Calculations on one impact of a neutral 50 eV Ar atom on H-Si(100)(2×1) with one Si-H bond on each dimer atom (incident at 75° from the normal, on a line that passes 1.61 Å from H 1.4 Å above the top and 0.75 Å from H 1.4 Å above the top, slab at 0 K, depths below the host's highest atom, negative above it) with r2SCAN molecular dynamics (remark: one trajectory, not a mean) yield a distance from the projectile to its nearest atom (at 0.8 fs) of 3.03 Å, a distance from the projectile to its nearest atom (at 5 fs) of 2.83 Å, a distance from the projectile to its nearest atom (at 9.2 fs) of 2.77 Å, a distance from the projectile to its nearest atom (at 13.4 fs) of 2.85 Å, a distance from the projectile to its nearest atom (at 17.6 fs) of 3.06 Å and a distance from the projectile to its nearest atom (at 21.7 fs) of 3.40 Å.
Calculations on one impact of a neutral 25 eV N atom on rearranged form of bare β-Si3N4(0001) (incident along the normal, on a line that passes 1.78 Å from N 0.8 Å below the top and 0.46 Å from Si 1.9 Å below the top, slab at 0 K, depths below the host's highest atom, negative above it) with r2SCAN molecular dynamics (remark: one trajectory, not a mean) yield a distance from the projectile to its nearest atom (at 0.5 fs) of 3.06 Å, a distance from the projectile to its nearest atom (at 3.9 fs) of 2.57 Å, a distance from the projectile to its nearest atom (at 7.3 fs) of 2.17 Å, a distance from the projectile to its nearest atom (at 10.7 fs) of 1.75 Å, a distance from the projectile to its nearest atom (at 14.8 fs) of 1.18 Å and a distance from the projectile to its nearest atom (at 15.3 fs) of 1.16 Å.
With r2SCAN molecular dynamics, we obtain for one impact of a neutral 25 eV Ar atom on single-layer WS2 (incident along the normal, aimed at a point 0.1 Å from the middle of the widest gap between the top atoms, on a line that passes 1.73 Å from S at the top and 1.87 Å from S at the top, slab at 0 K, depths below the host's highest atom, negative above it) (remark: one trajectory, not a mean) a distance from the projectile to its nearest atom (at 80.7 fs) of 2.44 Å, a distance from the projectile to its nearest atom (at 164.4 fs) of 2.52 Å, a distance from the projectile to its nearest atom (at 195.8 fs) of 2.65 Å, a distance from the projectile to its nearest atom (at 204.8 fs) of 3.21 Å and a distance from the projectile to its nearest atom (at 222.1 fs) of 4.16 Å.
With r2SCAN molecular dynamics, we obtain for one impact of a neutral 15 eV Ar atom on GaN(0001) with three Cl for every four top Ga atoms (incident along the normal, aimed at a point 0.1 Å from the highest atom, which is Cl, on a line that passes 0.13 Å from Cl 2.1 Å above the top and 0.40 Å from Ga at the top, slab at 0 K, depths below the host's highest atom, negative above it) (remark: one trajectory, not a mean) a distance from the projectile to its nearest atom (at 76.6 fs) of 3.27 Å, a distance from the projectile to its nearest atom (at 95.7 fs) of 3.83 Å and a distance from the projectile to its nearest atom (at 115.4 fs) of 4.07 Å.
With r2SCAN molecular dynamics, we obtain for one impact of a neutral 25 eV Kr atom on bare α-quartz SiO2(0001), closed by siloxane bridges (incident along the normal, aimed at a point 0.1 Å from the highest Si atom, on a line that passes 1.57 Å from O at the top and 1.51 Å from O 0.1 Å below the top, slab at 0 K, depths below the host's highest atom, negative above it) (remark: one trajectory, not a mean) a distance from the projectile to its nearest atom (at 1.3 fs) of 3.61 Å, a distance from the projectile to its nearest atom (at 9.8 fs) of 3.04 Å, a distance from the projectile to its nearest atom (at 18.4 fs) of 2.53 Å, a distance from the projectile to its nearest atom (at 29.1 fs) of 1.91 Å, a distance from the projectile to its nearest atom (at 35 fs) of 1.74 Å and a distance from the projectile to its nearest atom (at 64.9 fs) of 2.68 Å.
Calculations on one impact of a neutral 35 eV Ar atom on pristine Mo(110) (incident along the normal, aimed at a point 0.1 Å from the highest Mo atom, on a line that passes 0.10 Å from Mo at the top and 1.47 Å from Mo 2.1 Å below the top, slab at 0 K, depths below the host's highest atom, negative above it) with r2SCAN molecular dynamics (remark: one trajectory, not a mean) yield a distance from the projectile to its nearest atom (at 1 fs) of 4.17 Å, a distance from the projectile to its nearest atom (at 6 fs) of 3.52 Å, a distance from the projectile to its nearest atom (at 11 fs) of 2.87 Å, a distance from the projectile to its nearest atom (at 16 fs) of 2.22 Å, a distance from the projectile to its nearest atom (at 21.4 fs) of 1.60 Å and a distance from the projectile to its nearest atom (at 25.2 fs) of 1.43 Å.
Calculations on one impact of a neutral 35 eV Ar atom on bare p(2×2)-reconstructed Si0.5Ge0.5(100) surface with buckled dimers (incident along the normal, aimed at a point 0.1 Å from the highest Si atom, on a line that passes 0.10 Å from Si 0.9 Å below the top and 1.97 Å from Ge 3.1 Å below the top, slab at 0 K, depths below the host's highest atom, negative above it) with r2SCAN molecular dynamics (remark: one trajectory, not a mean) yield a distance from the projectile to its nearest atom (at 1 fs) of 3.87 Å, a distance from the projectile to its nearest atom (at 6 fs) of 3.29 Å, a distance from the projectile to its nearest atom (at 11 fs) of 2.64 Å, a distance from the projectile to its nearest atom (at 16.1 fs) of 2.01 Å, a distance from the projectile to its nearest atom (at 21.7 fs) of 1.46 Å and a distance from the projectile to its nearest atom (at 23 fs) of 1.42 Å.
Calculations on one impact of a neutral 25 eV He atom on fluorinated (-111) facet of m-HfO2 carrying 18.3 F per nm² (incident along the normal, aimed at a point 0.1 Å from the highest Hf atom, on a line that passes 0.54 Å from F 1.8 Å above the top and 0.10 Å from Hf at the top, slab at 0 K, depths below the host's highest atom, negative above it) with r2SCAN molecular dynamics (remark: one trajectory, not a mean) yield a distance from the projectile to its nearest atom (at 11.7 fs) of 2.04 Å, a distance from the projectile to its nearest atom (at 13.9 fs) of 1.98 Å, a distance from the projectile to its nearest atom (at 22.7 fs) of 1.77 Å, a distance from the projectile to its nearest atom (at 31.9 fs) of 1.50 Å, a distance from the projectile to its nearest atom (at 38.7 fs) of 2.19 Å and a distance from the projectile to its nearest atom (at 47.6 fs) of 3.04 Å.